Calculated properties

reaction cyclo[CH2CH2CH2CHCH]* → cyclo[CH2CH2CHCHCH]* + H* on Si-terminated TiSi(210) (axes b < c < a) / rev-vdW-DF2 (remark: not checked against measurements) / surface reaction energy ΔE, each adsorbate in its own cell: 0.43 eV